DFT results

Calculations on cobalt rhodium arsenide (CoRhAs) (space group P6̄2m, No. 189) with DFT (PBEsol) yield a density of states within about 0.2 eV of the Fermi level of 1.205 states/eV per atom, a spin polarisation near the Fermi level of -87.20 % and a largest spin moment on one atom of 1.107 μB.

Calculations on Fe₂PdPtNi₄ intermetallic (space group Pmm2, No. 25) with optB88-vdW yield a density of states within about 0.2 eV of the Fermi level of 0.788 states/eV per atom, a spin polarisation near the Fermi level of -61.22 % and a largest spin moment on one atom of 3.014 μB.

Calculations on PtNiGeSi (space group P21) (-2.25% uniaxial strain along [100]) with DFT (PBE) yield a density of states within about 0.2 eV of the Fermi level of 0.444 states/eV per atom, an energy relative to the unstrained cell of 2.044 meV/atom and a uniaxial stress, positive in tension of -1.908 GPa.

Calculations on BInP₂ (space group P3m1, No. 156) (+2% uniaxial strain parallel to [0001]) with r2SCAN meta-GGA yield a density of states within about 0.2 eV of the Fermi level of 0.077 states/eV per atom, an energy relative to the unstrained cell of 5.659 meV/atom and a uniaxial stress, positive in tension of 4.818 GPa.

Calculations on L11 CuNi (space group R3̄m, No. 166) with DFT (PBE) (remark: doubtful) yield a density of states within about 0.2 eV of the Fermi level of 0.834 states/eV per atom and a spin polarisation near the Fermi level of -22.24 %.

Calculations on W₄Ag₃ intermetallic (space group Fmm2, No. 42) with revPBE yield a density of states within about 0.2 eV of the Fermi level of 0.600 states/eV per atom.

With DFT (PBE), we obtain for L21 Au₂InLu (+3% biaxial strain in (001), no Poisson relaxation) a density of states within about 0.2 eV of the Fermi level of 0.435 states/eV per atom, a mean Fermi velocity of 8.830 10⁵ m/s, an energy relative to the unstrained cell of 20.03 meV/atom and a mean in-plane stress, positive in tension of 5.073 GPa.

With DFT (PBEsol), we obtain for lead mercury telluride (Pb₂HgTe₃) (space group Immm, No. 71) (remark: doubtful) a density of states within about 0.2 eV of the Fermi level of 0.268 states/eV per atom.